First-principles data

1. Ca₂MnBr₆, tellurium at the bromine position (next to 2 Ca and 1 Mn) in a sheet, 1 in 18: DFT (PBEsol) (remark: doubtful) ionization potential 5.93 eV
2. Ba₂Ta₂O₇ [C2/m]: HSE06 hybrid DFT energy of formation -3.03 eV per atom
3. SrCu₂O₂ [I4₁/amd], iron at the copper position, 1 in 12: r2SCAN meta-GGA net spin moment of the cell 3 μB, largest spin moment on one atom 2.716 μB
4. Y₂CS [R3̄m], neutral carbon-on-sulfur antisite, 28-atom cell: r2SCAN meta-GGA mean outward shift of the defect site's first shell of neighbours -0.140 Å, largest shift of a host atom 0.143 Å
5. Y₂VIr₃ [R3̄m], neutral yttrium-on-vanadium antisite, 24-atom cell: DFT (PBEsol) density of states within about 0.4 eV of the Fermi level 0.561 states/eV per atom
6. MoReS₃Se [Pmm2], gallium at the rhenium position (next to 4 S and 2 Se), 1 in 4: r2SCAN meta-GGA density of states within about 0.4 eV of the Fermi level 0.394 states/eV per atom
7. LuSi2NbO8 [I-4], Ge substituting for Si (site 2 of 2), 1 in 8: r2SCAN meta-GGA substitution energy 3.49 eV
8. Hf₂Co₂In, (100) surface slab, about 7 Å thick (on the ordered crystal's own axes), with Ni for the outermost Co: r2SCAN meta-GGA density of states within about 0.2 eV of the Fermi level 0.796 states/eV per atom
9. Zr₂Ti₂CrN₅ [I4/mmm], neutral chromium vacancy, 50-atom cell: DFT (PBEsol) density of states within about 0.4 eV of the Fermi level 0.357 states/eV per atom, spin polarisation near the Fermi level -1.98 %, net spin moment of the cell 9.598 μB, largest spin moment on one atom 2.088 μB
10. Ni₂CoCu₅Al₈ [Amm2]: MACE-MPA-0 (machine-learned potential) shear modulus (Hill average) 42.51 GPa, Young's modulus (Hill average) 116.0 GPa, highest zone-centre vibration of the computed cell 342.4 cm⁻¹, energy of mixing from NiCu3Al4 and NiCo3Al4 in the Cmmm structure -10.22 meV/atom, Poisson's ratio (Hill average) 0.364, longitudinal speed of sound in a polycrystal 5.838 km/s
11. ZnBi₂F₈ [C2/m], (010) facet, 3.7 Å film: r2SCAN meta-GGA surface energy 0.41 J/m²
12. NbW₄ [I4/m]: r2SCAN meta-GGA lattice constant a 7.142 Å, lattice constant c 3.186 Å, density 16.92 g/cm³, mean distance to the nearest neighbour 2.753 Å, mean distance from Nb to its 14 nearest neighbours 2.953 Å
13. CdZn₃SeTe₃ [R3m], bismuth at the tellurium position (site 3 of 3), 1 in 12: HSE06 hybrid DFT (remark: doubtful: it includes the strain energy of another functional's geometry) substitution energy 2.28 eV
14. Ta₅Mo₂ [R3̄m], (0001) facet, 19.5 Å film: PET-MAD-S 1.6 (machine-learned potential) surface energy 3.47 J/m²
15. La₃Rh₂In₃ [P31m]: r2SCAN+D3(BJ)-ATM+SOC density of states within about 0.4 eV of the Fermi level 0.712 states/eV per atom
16. CaZr₂Zn₆ [P6/mmm], neutral zinc vacancy, 27-atom cell: r2SCAN meta-GGA (remark: doubtful: the cell's symmetry or starting geometry may have kept it from a lower structure) mean outward shift of the defect site's first shell of neighbours 0.042 Å, largest shift of a host atom 0.365 Å